Simulation summary

[PBEsol] Mg3HgS4 (space group P-43m), uniaxial strain ∥ [001]: -0.75%: elastic strain energy = 0.108 meV atom⁻¹, axial stress under uniaxial loading (tensile positive) = -0.196 GPa
[vdW-DF3-opt1] tetragonal barium molybdate, -1.5% (001) biaxial strain: elastic strain energy = 2.777 meV atom⁻¹, average in-plane stress (σxx + σyy)/2 (tensile > 0) = -1.744 GPa
[PBEsol] In4P3As (space group P3m1), uniaxial strain ∥ [0001]: +1.6%: elastic strain energy = 2.235 meV atom⁻¹, axial stress under uniaxial loading (tensile positive) = 1.722 GPa
[rigid-ion Morse (force field)] Mg3ZnO4 (space group Pmmm), +1.2% (001) biaxial strain: elastic strain energy = 2.886 meV atom⁻¹, average in-plane stress (σxx + σyy)/2 (tensile > 0) = 4.030 GPa
[r2SCAN+D4] Cd2Hg2ZnS5 (space group R3m), +0.75% (0001) biaxial strain: elastic strain energy = 0.803 meV atom⁻¹, average in-plane stress (σxx + σyy)/2 (tensile > 0) = 0.709 GPa
[PET-OMAD-S (machine-learned potential)] Al3P2As (space group P3m1), uniaxial strain ∥ [1-100]: +1.5%: elastic strain energy = 1.667 meV atom⁻¹, axial stress under uniaxial loading (tensile positive) = 1.654 GPa
[MACE-MPA-0 (machine-learned potential)] Co2Zn2Ge (space group P-3m1), -2.4% [11-20] uniaxial strain, lateral dimensions fixed: elastic strain energy = 5.678 meV atom⁻¹, axial stress under uniaxial loading (tensile positive) = -5.608 GPa
[PBEsol] CuAgB2S2Se2 (space group C2), +1.6% biaxial strain in the (010) plane: elastic strain energy = 2.895 meV atom⁻¹, average in-plane stress (σxx + σyy)/2 (tensile > 0) = 1.766 GPa
[PET-OMat-S (machine-learned potential)] Cu2SiO4 (space group I-42d), -0.8% (001) biaxial strain: elastic strain energy = 0.572 meV atom⁻¹, average in-plane stress (σxx + σyy)/2 (tensile > 0) = -0.983 GPa
[LDA] h-BN (space group P63/mmc), +3.6% uniaxial strain along [1-100], other dimensions held: elastic strain energy = 30.93 meV atom⁻¹, axial stress under uniaxial loading (tensile positive) = 31.64 GPa
[OFR2] silver aluminum selenide (AgAlSe2) (space group P3m1), -1% (0001) biaxial strain: elastic strain energy = 1.846 meV atom⁻¹, average in-plane stress (σxx + σyy)/2 (tensile > 0) = -1.332 GPa
[PET-OMat-S (machine-learned potential)] zinc-blende CdS (space group F-43m), -0.5% biaxial strain in the (110) plane: elastic strain energy = 0.345 meV atom⁻¹, average in-plane stress (σxx + σyy)/2 (tensile > 0) = -0.425 GPa
[r2SCAN+D4] Sb2S2Te (space group R-3m), +1.5% (0001) biaxial strain: elastic strain energy = 3.613 meV atom⁻¹, average in-plane stress (σxx + σyy)/2 (tensile > 0) = 1.399 GPa
[rMS-RPBEl] ScMoN3 (space group Ama2), +4.5% (100) biaxial strain, out-of-plane dimension fixed: elastic strain energy = 33.88 meV atom⁻¹, average in-plane stress (σxx + σyy)/2 (tensile > 0) = 8.222 GPa
[r²SCAN] MgZn5S4Se2 (space group P3m1), +1% (0001) biaxial strain: elastic strain energy = 1.814 meV atom⁻¹, average in-plane stress (σxx + σyy)/2 (tensile > 0) = 1.355 GPa
[r²SCAN] aluminum nitride (AlN) (space group F-43m), [110]–[001] shear strain: +3.38%: elastic strain energy = 7.308 meV atom⁻¹, tangential stress = 6.710 GPa
[PBEsol] Ba3V2O8 (space group R-3m), -1.5% biaxial strain in the (0001) plane: elastic strain energy = 2.805 meV atom⁻¹, average in-plane stress (σxx + σyy)/2 (tensile > 0) = -1.979 GPa
[TM] CdBe3S3Se (space group Pmm2), +3% uniaxial strain along [100], other dimensions held: elastic strain energy = 6.532 meV atom⁻¹, axial stress under uniaxial loading (tensile positive) = 4.105 GPa
[CHGNet 0.3.0 (machine-learned potential)] tetragonal platinum(II) sulfide, uniaxial strain ∥ [100]: -1%: elastic strain energy = 0.136 meV atom⁻¹, axial stress under uniaxial loading (tensile positive) = -0.176 GPa
[MACE-MPA-0 (machine-learned potential)] B5Bi2As2Sb (space group R3m), +1% biaxial strain in the (0001) plane: elastic strain energy = 2.032 meV atom⁻¹, average in-plane stress (σxx + σyy)/2 (tensile > 0) = 1.850 GPa
[PBEsol] Sr2AsCl (space group R-3m), +3% biaxial strain in the (0001) plane: elastic strain energy = 10.54 meV atom⁻¹, average in-plane stress (σxx + σyy)/2 (tensile > 0) = 1.807 GPa
[optB88-vdW] YSeI (space group Pmmn), -3% biaxial strain in the (001) plane: elastic strain energy = 16.91 meV atom⁻¹, average in-plane stress (σxx + σyy)/2 (tensile > 0) = -2.599 GPa
[HSE06] Au2AgIn2Sn (space group P-4m2), -0.75% biaxial strain in the (001) plane (remark: doubtful): elastic strain energy = 0.868 meV atom⁻¹
[vdW-DF2] GeSiO4 (space group Cmmm), +1.6% (010) biaxial strain, out-of-plane dimension fixed: elastic strain energy = 8.941 meV atom⁻¹, average in-plane stress (σxx + σyy)/2 (tensile > 0) = 9.719 GPa
[PET-OMat-S+D3(BJ) (machine-learned potential)] ScAlN2 (space group P-4m2), +1% (001) biaxial strain: elastic strain energy = 1.450 meV atom⁻¹, average in-plane stress (σxx + σyy)/2 (tensile > 0) = 1.859 GPa
[PBEsol] MgZnO2 (space group Pmmn), +3% biaxial strain in the (100) plane: elastic strain energy = 17.15 meV atom⁻¹, average in-plane stress (σxx + σyy)/2 (tensile > 0) = 9.590 GPa
[r2SCAN+rVV10] Sn2PtS3Se3 (space group P3m1), +2.4% [0001] uniaxial strain, lateral dimensions fixed: elastic strain energy = 1.012 meV atom⁻¹, axial stress under uniaxial loading (tensile positive) = 0.555 GPa
[PET-MAD-S 1.6 (machine-learned potential)] VRh3 (space group Pm-3m), +2.4% [001] uniaxial strain, lateral dimensions fixed: elastic strain energy = 8.961 meV atom⁻¹, axial stress under uniaxial loading (tensile positive) = 8.739 GPa
[vdW-DF2] chalcopyrite zinc silicon phosphide, uniaxial strain ∥ [110]: -2%: elastic strain energy = 3.386 meV atom⁻¹, axial stress under uniaxial loading (tensile positive) = -2.634 GPa
[SCAN] alpha-germanium telluride (space group R3m), [0001]–[1-100] shear strain: +0.75%: elastic strain energy = 0.261 meV atom⁻¹, tangential stress = 0.394 GPa
[TM] Ta2O5 (space group Pmmn), -2% biaxial strain in the (001) plane: elastic strain energy = 16.18 meV atom⁻¹, average in-plane stress (σxx + σyy)/2 (tensile > 0) = -8.899 GPa
[r²SCAN] K2PbSTe (space group P2_1/m), [100]–[010] shear strain: +3.6%: elastic strain energy = 0.514 meV atom⁻¹, tangential stress = 0.117 GPa